DFT results

- InGaAlBP4 (space group I-4): LDA (remark: doubtful: it includes the strain energy of another functional's geometry) excess enthalpy over a mechanical mixture of I-42m Ga2AlBP4 and I-42m In2AlBP4 4.243 meV per atom